ScCsTe2(0001) surface (space group P6_3/mmc) | r2SCAN (remark: may be polar) | γ_surf 0.89 J/m2
BeGa2S4 (space group I-4), (103) surface | PBEsol | γ_surf 0.71 J/m2